Task: estimate the r2SCAN on r2SCAN+rVV10 geometries result for a C atom (in C6H6, which has no bond to the surface; bonded to H and 2 C; one of 6 alike) of reacted (benzene)(1,3-cyclohexadiene)ruthenium (split into C6H8Ru (on O and Ru) and C6H6 (with no bond to the surface)) on Ru(0001) with a quarter monolayer of atomic oxygen adsorbed at hcp hollows in a (2×2) arrangement (adsorption density 0.99 nm⁻²) (remark: other products may be lower).
Answer: Bader charge of C (ground state) -0.11 e and range of the initial-state C 1s shifts over the like atoms (highest less lowest) 0.15 eV

Task: estimate the r2SCAN on r2SCAN+rVV10 geometries result for a C atom (in C5H5; bonded to H and 2 C, and to 2 Ta of the surface; one of 4 alike) of the adsorbed product of the step RuCp2 → Ru(C5H5)* + C5H5* on clean Ta(110) (adsorption density 0.81 nm⁻²) (remark: the product may have lower forms).
Answer: Bader charge of C (ground state) -0.41 e, Bader charge of C (with the core hole, counting its charge) -1.18 e, adsorbate's gain of Bader electrons with the core hole (which overstates the charge transfer) 0.80 and range of the initial-state C 1s shifts over the like atoms (highest less lowest) 0.27 eV

Q: What does r2SCAN on r2SCAN+rVV10 geometries give for a C atom (bonded to 3 H and C; one of 3 alike) of intact adsorbed NEt3 on hydroxylated monoclinic ZrO2(-111), with 4.5 bridging OH per nm² (coverage 0.75 per nm²)?
A: The Bader charge of C (ground state) is -0.01 e, the Bader charge of C (with the core hole, counting its charge) is -1.09 e, the adsorbate's gain of Bader electrons with the core hole (which overstates the charge transfer) is 0.09 and the range of the initial-state C 1s shifts over the like atoms (highest less lowest) is 0.34 eV.

Q: What does r2SCAN on r2SCAN+rVV10 geometries give for a C atom (bonded to 3 H and C; one of 3 alike) of intact adsorbed NEt3 on clean W(110) (adsorption density 0.88 nm⁻²) (remark: the hole is probably overscreened in this small cell; a charge-transfer final state, so the main line may lie higher)?
A: The Bader charge of C (with the core hole, counting its charge) is -1.10 e and the adsorbate's gain of Bader electrons with the core hole (which overstates the charge transfer) is 0.42.

Task: estimate the r2SCAN on r2SCAN+rVV10 geometries result for a C atom (bonded to O and 2 C, and to Pd of the surface; C-O 1.34 Å, C-C 1.43 to 1.49 Å, C-surface Pd 2.23 Å) of intact adsorbed acetylacetone (enol) on clean Pd(111) (adsorption density 0.95 nm⁻²).
Answer: Bader charge of C (ground state) 0.56 e, Bader charge of C (with the core hole, counting its charge) -0.54 e and adsorbate's gain of Bader electrons with the core hole (which overstates the charge transfer) 0.90

Q: What does r2SCAN on r2SCAN+rVV10 geometries give for a C atom (in C7H12NOZr; bonded to H, 2 C and Zr; one of 5 alike) of the adsorbed product of the step O-Zr(C5H5)(NMe2)2* + H2O → O-Zr(C5H5)(NMe2)(OH)* + HNMe2 (earlier: ZrCp(NMe2)3 binds at O-H and loses NMe2 as HNMe2) on (-111)-oriented monoclinic HfO₂ after surface hydroxylation (2.3 × 10¹⁴ terminal and 2.3 × 10¹⁴ bridging OH groups/cm²) (adsorption density 0.76 nm⁻²) (remark: the product may have lower forms)?
A: The Bader charge of C (ground state) is -0.18 e, the Bader charge of C (with the core hole, counting its charge) is -1.27 e, the adsorbate's gain of Bader electrons with the core hole (which overstates the charge transfer) is 0.20 and the range of the initial-state C 1s shifts over the like atoms (highest less lowest) is 0.08 eV.

Task: estimate the r2SCAN on r2SCAN+rVV10 geometries result for a C atom (in C6H5CoO; bonded to O and Co, and to Pt of the surface) of the adsorbed product of the step CoCp(CO)2 → Co(C5H5)(CO)* + CO* on clean Pt(111) (adsorption density 0.94 nm⁻²) (remark: not fully relaxed in its magnetic state; the product may have lower forms).
Answer: Bader charge of C (ground state) 0.90 e, Bader charge of C (with the core hole, counting its charge) 0.23 e and adsorbate's gain of Bader electrons with the core hole (which overstates the charge transfer) 1.04

Q: What does r²SCAN give for the C_B–Vac_N center in h-BN in P6₃/mmc (at the measured lattice, charge -2, atom: C with 2 B at 1.48 to 1.55 Å and 1 N at 1.85 Å, part of the defect)?
A: The Bader charge of C (ground state) is -1.50 e.

Task: estimate the r2SCAN on r2SCAN+rVV10 geometries result for a C atom (in a molecule with no bond to the surface; bonded to 2 H, O and C) of intact adsorbed SiMe3(OEt) on dimerized Si(100) (2×1) fully covered by OH/H pairs, one per dimer, with the OH groups in line along one side of the row (adsorption density 0.85 nm⁻²) (remark: the surface is metastable, as it has a lower form).
Answer: Bader charge of C (ground state) 0.52 e, Bader charge of C (with the core hole, counting its charge) -0.56 e and adsorbate's gain of Bader electrons with the core hole (which overstates the charge transfer) 0.07

Task: estimate the r2SCAN on r2SCAN+rVV10 geometries result for a C atom (bonded to H and 2 C, and to Co of the surface; one of 3 alike) of intact adsorbed benzotriazole on clean Co(0001) (adsorption density 1.19 nm⁻²).
Answer: Bader charge of C (ground state) -0.08 e, Bader charge of C (with the core hole, counting its charge) -1.22 e, adsorbate's gain of Bader electrons with the core hole (which overstates the charge transfer) 0.90 and range of the initial-state C 1s shifts over the like atoms (highest less lowest) 0.36 eV

Task: estimate the r2SCAN on r2SCAN+rVV10 geometries result for a C atom (in C2H5; bonded to 2 H and C, and to Ge of the surface) of reacted GaEt3 (split into C4H10ClGa (with Cl from the slab, on Cl) and C2H5 (on Ge)) on Si₀.₅Ge₀.₅(100)-(2×1) slab whose dimer atoms each carry one Cl (adsorption density 0.82 nm⁻²) (remark: one random arrangement of the alloy; other products may be lower).
Answer: Bader charge of C (ground state) -0.28 e, Bader charge of C (with the core hole, counting its charge) -1.19 e and adsorbate's gain of Bader electrons with the core hole (which overstates the charge transfer) 0.49

Q: What does r2SCAN on r2SCAN+rVV10 geometries give for a C atom (in C5H7O2; bonded to 3 H and C; one of 2 alike) of reacted acetylacetone (enol) (split into C5H7O2 (on C and Si) and H (on C)) on adsorbate-free 4H-SiC(11-20) surface (adsorption density 0.93 nm⁻²) (remark: other products may be lower)?
A: The Bader charge of C (ground state) is 0.07 e, the Bader charge of C (with the core hole, counting its charge) is -1.08 e and the adsorbate's gain of Bader electrons with the core hole (which overstates the charge transfer) is 0.23.

Task: estimate the r2SCAN on r2SCAN+rVV10 geometries result for a C atom (bonded to 3 H and C; C-C 1.51 Å; one of 2 alike) of intact adsorbed Ir(acac)3 on clean Ir(111) (adsorption density 0.63 nm⁻²).
Answer: Bader charge of C (ground state) -0.01 e, Bader charge of C (with the core hole, counting its charge) -1.11 e and adsorbate's gain of Bader electrons with the core hole (which overstates the charge transfer) 0.65

Task: estimate the r2SCAN on r2SCAN+rVV10 geometries result for a C atom (bonded to H and 2 C) of intact adsorbed hexafluoroacetylacetone (enol) on non-crystalline Al₂O₃ carrying 7.2 fluorine atoms per nm² of surface (adsorption density 0.90 nm⁻²) (remark: one small patch, and a learned potential made the glass; the surface is metastable, as it has a lower form; less sure, as electrons probably drifted into a level that the hole pulls down).
Answer: Bader charge of C (with the core hole, counting its charge) -1.20 e and adsorbate's gain of Bader electrons with the core hole (which overstates the charge transfer) 0.15

Task: estimate the r2SCAN on r2SCAN+rVV10 geometries result for a C atom (in C4H10O2Sb; bonded to 2 H, O and C; one of 2 alike) of the adsorbed product of the step N-H* + Sb(OEt)3 → N-Sb(OEt)2* + EtOH on (0001) face of beta-Si₃N₄ bearing 6.0 NH₂ and 6.0 NH species per square nanometre (adsorption density 0.67 nm⁻²) (remark: the product may have lower forms).
Answer: Bader charge of C (ground state) 0.52 e and range of the initial-state C 1s shifts over the like atoms (highest less lowest) 0.30 eV

Q: What does r2SCAN on r2SCAN+rVV10 geometries give for a C atom (in CH3Cl2Si; bonded to 3 H and Si) of reacted SiMeCl3 (split into CH3Cl2Si (on Si and Ti) and Cl (on Ti)) on bare C54-TiSi2(001) (coverage 0.64 per nm²) (remark: the thin slab distorts; the surface is metastable, as it has a lower form; other products may be lower)?
A: The Bader charge of C (ground state) is -0.75 e.

Q: What does r2SCAN on r2SCAN+rVV10 geometries give for a C atom (in C3H9Si; bonded to 3 H and Si; one of 3 alike) of the adsorbed product of the step SiHMe3 → SiMe3* + H* on clean Al(111) (adsorption density 0.91 nm⁻²) (remark: the product may have lower forms)?
A: The Bader charge of C (ground state) is -0.75 e, the Bader charge of C (with the core hole, counting its charge) is -1.40 e and the adsorbate's gain of Bader electrons with the core hole (which overstates the charge transfer) is 0.45.

Q: What does r2SCAN on r2SCAN+rVV10 geometries give for a C atom (bonded to H and 2 C; one of 5 alike) of intact adsorbed SiPh(OMe)3 on dehydrated amorphous SiO₂ with strained, exposed Si sites and 1.4 free OH/nm² (adsorption density 0.69 nm⁻²) (remark: one small patch, and a learned potential made the glass; the surface is metastable, as it has a lower form; at best metastable, as a reacted form is lower)?
A: The Bader charge of C (ground state) is 0.05 e, the Bader charge of C (with the core hole, counting its charge) is -1.23 e, the adsorbate's gain of Bader electrons with the core hole (which overstates the charge transfer) is 0.05 and the range of the initial-state C 1s shifts over the like atoms (highest less lowest) is 0.24 eV.

Q: What does r2SCAN on r2SCAN+rVV10 geometries give for a C atom (in C2H5; bonded to 3 H and C) of reacted GaEt3 (split into C4H10Ga (on O) and C2H5 (on Ga)) on pristine β-Ga₂O₃(010) (adsorption density 0.73 nm⁻²) (remark: the surface is metastable, as it has a lower form; other products may be lower)?
A: The Bader charge of C (ground state) is 0.00 e, the Bader charge of C (with the core hole, counting its charge) is -1.08 e and the adsorbate's gain of Bader electrons with the core hole (which overstates the charge transfer) is 0.23.

Task: estimate the r2SCAN on r2SCAN+rVV10 geometries result for a C atom (bonded to 2 H, N and C) of intact adsorbed HNEtMe on bare TiN(100) (coverage 0.86 per nm²).
Answer: Bader charge of C (ground state) 0.34 e

Q: What does r2SCAN on r2SCAN+rVV10 geometries give for a C atom (bonded to H and 2 C, and to Mo of the surface; C-C 1.48 to 1.50 Å, C-surface Mo 2.15 Å) of intact adsorbed Mo(C6H6)2 on clean Mo(110) (adsorption density 0.89 nm⁻²) (remark: partly dissociated, with a bond stretched by over 18%)?
A: The Bader charge of C (ground state) is -0.20 e, the Bader charge of C (with the core hole, counting its charge) is -1.16 e and the adsorbate's gain of Bader electrons with the core hole (which overstates the charge transfer) is 0.89.

Task: estimate the r²SCAN result for the C_O–La_Zr center in HfZrO₄ in Pc (polar orthorhombic phase, Hf and Zr in alternate (001) planes, charge +1, on the O site with 2 Hf at 2.13 to 2.25 Å and 2 Zr at 2.13 to 2.26 Å, atom: C with 2 O at 1.50 to 1.52 Å, 2 Hf at 2.15 to 2.38 Å, 1 Zr at 2.47 Å and 1 La at 2.76 Å, part of the defect).
Answer: Bader charge of C (ground state) -0.14 e

Task: estimate the r2SCAN on r2SCAN+rVV10 geometries result for a C atom (bonded to 3 H and N; one of 4 alike) of intact adsorbed SiMe2(NMe2)2 on clean Cu(100) (adsorption density 0.99 nm⁻²).
Answer: Bader charge of C (ground state) 0.26 e

Task: estimate the r2SCAN on r2SCAN+rVV10 geometries result for a C atom (bonded to 3 H and N; one of 8 alike) of intact adsorbed Sn(NMe2)4 on clean NiSi(010) surface (indexed in Pnma with b as the shortest axis) (adsorption density 0.44 nm⁻²) (remark: the thin slab distorts; the surface is metastable, as it has a lower form; at best metastable, as a reacted form is lower; a charge-transfer final state, so the main line may lie higher).
Answer: Bader charge of C (with the core hole, counting its charge) -0.76 e and adsorbate's gain of Bader electrons with the core hole (which overstates the charge transfer) 0.51

Q: What does r2SCAN on r2SCAN+rVV10 geometries give for a C atom (in C2H5Zn; bonded to 2 H, C and Zn) of the adsorbed product of the step ZnEt2 → ZnEt* + Et* on adsorbate-free wurtzite-type ZnO(10-10) (adsorption density 0.75 nm⁻²) (remark: the product may have lower forms)?
A: The Bader charge of C (ground state) is -0.26 e, the Bader charge of C (with the core hole, counting its charge) is -1.10 e and the adsorbate's gain of Bader electrons with the core hole (which overstates the charge transfer) is 0.21.

Task: estimate the r2SCAN on r2SCAN+rVV10 geometries result for a C atom (bonded to 3 H and C; one of 4 alike) of intact adsorbed SiH2(NEt2)2 on clean cubic TaN(100) in a distorted geometry (adsorption density 0.65 nm⁻²) (remark: the thin slab distorts; the surface is metastable, as it has a lower form; the hole is probably overscreened in this small cell).
Answer: Bader charge of C (with the core hole, counting its charge) -1.17 e and adsorbate's gain of Bader electrons with the core hole (which overstates the charge transfer) 0.64

Task: estimate the r2SCAN on r2SCAN+rVV10 geometries result for a C atom (in C6H16NSi; bonded to H, 2 C and N; one of 2 alike) of reacted SiH3(NiPr2) (split into C6H16NSi (on Al and N) and H (on Al)) on clean AlN(10-10) surface (adsorption density 1.08 nm⁻²) (remark: other products may be lower).
Answer: Bader charge of C (ground state) 0.29 e, Bader charge of C (with the core hole, counting its charge) -0.75 e, adsorbate's gain of Bader electrons with the core hole (which overstates the charge transfer) 0.16 and range of the initial-state C 1s shifts over the like atoms (highest less lowest) 0.07 eV

Task: estimate the r2SCAN on r2SCAN+rVV10 geometries result for a C atom (bonded to 3 H and C) of intact adsorbed BuSH on clean anatase TiO₂(101) (adsorption density 0.86 nm⁻²).
Answer: Bader charge of C (ground state) 0.15 e, Bader charge of C (with the core hole, counting its charge) -1.08 e and adsorbate's gain of Bader electrons with the core hole (which overstates the charge transfer) 0.08

Q: What does r2SCAN on r2SCAN+rVV10 geometries give for a surface C atom (bonded to 3 C, and to Cl of the adsorbate; 0.1 Å above the adsorbate-free surface's top heavy atom) beside intact adsorbed HfCl4 on clean diamond C(100)(2×1), symmetric-dimer reconstruction (adsorption density 0.99 nm⁻²) (remark: a lower magnetic state wasn't used)?
A: The Bader charge of C (ground state) is 0.07 e and the Bader charge of C (with the core hole, counting its charge) is -0.74 e.